We ran HSE on the neutral palladium vacancy (next to 8 Pd and 4 Ta) in intermetallic TaPd7 (#12) (32-atom supercell, Pd-rich conditions) (remark: doubtful: it includes the strain energy of another functional's geometry) and found that its formation energy is 1.87 eV.

We ran DFT-LDA on substitutional cesium on the barium site in barium antimonide (Ba4Sb3) (#220) (1 of 16 replaced) and found that its density of states within about 0.4 eV of the Fermi energy is 1.007 states/eV per atom.